Computed values

crystal  case  theory  remark  result
clean Si0.25Ge0.75(001)-2×1  reaction BH3(g) → BH2* + H* (dissociative adsorption) at the two atoms of one dimer (bare Si and bare Si), 2.51 nm² cell  rev-vdW-DF2//r²SCAN+rVV10  r2SCAN+rVV10 missed its lab check on barriers; one random arrangement of the alloy  Ea (relative to the adsorbed state) 0.09 eV; transition-state energy relative to the separated reactants -1.80 eV; reverse barrier 0.03 eV
dissociation of adsorbed CH3N(C)CH3 into adsorbed CH3N(C)CH2 and H on Ru(0001)  -  rev-vdW-DF2  this method missed its lab check  Ea from the adsorbed reactant 0.83 eV
elementary step CCHNC* → CHC* + CN* on CoSi(100) with mixed Co/Si termination  -  RPBE//rev-vdW-DF2  -  Ea from the adsorbed reactant 0.92 eV
gaseous Mg(OH)(OEt)  name: ethoxo(hydroxo)magnesium  ωB97M-V without VV10//ωB97X-D3(BJ)  not checked against measurements  static isotropic electronic polarizability α_iso 8.16 Å³